First-principles data

r²SCAN run on In2W2O5 in Pbca finished: volume per atom = 14.8 Å³/atom
r²SCAN run on ZnNi₂B₂ in Cmmm finished: shear modulus = 93 GPa, Young's modulus = 241 GPa